First-principles data

monoclinic MgCdZn2S4 [Pm], under biaxial strain of +1.5% in the (001) plane by DFT (PBE) => electron effective mass 0.18 m_e